formula  case  theory  remark  result
Ge(001)-(2×1) with all other surface sites capped by H  reaction H2O(g) → OH* + H* (dissociative adsorption) at the two atoms of one dimer (bare Ge and bare Ge), lateral cell area of 2.56 nm²  HSE06-D3(BJ)//r²SCAN+rVV10 with a ωB97M-V cluster correction  not checked against measurements  adsorption energy before reaction (negative if bound) -0.63 eV; reaction energy (from the separated reactants to the product) -1.42 eV
bare monoclinic HfO2(-111)  etch step *HfF + HF(g) → *HfF-F + H (on 1 O) (HF splitting its H-F bond; once the site has reacted with 1 HF), 1.31 nm² cell  RPBE//r²SCAN+rVV10  not checked against measurements  adsorption energy before reaction (negative if bound) -0.65 eV; reaction energy (from the separated reactants to the product) -0.73 eV
clean Si(001)-2×1  reaction SiH2Cl2(g) → SiHCl2* + H* (dissociative adsorption; SiHCl2 goes to the Ge atom and H to the Si atom) at neighbouring atoms of two dimers in one row (bare Si and bare Ge), 2.36 nm² cell  HSE06-D3(BJ)//r²SCAN+rVV10  not checked against measurements  adsorption energy before reaction (negative if bound) -0.60 eV
low-cristobalite SiO2(101) with 4.9 Cl per nm²  etch step (*O)3SiCl + H2O(g) → (*O)3Si(OH) + HCl(g) (H2O replacing Cl), A = 1.63 nm² per surface cell  r²SCAN+rVV10  not checked against measurements  adsorption energy before reaction (negative if bound) -0.29 eV; reaction energy (from the separated reactants to the separated products) -0.20 eV; reaction energy (from the separated reactants to the adsorbed products, before desorption) -0.46 eV; desorption energy of the gaseous product 0.26 eV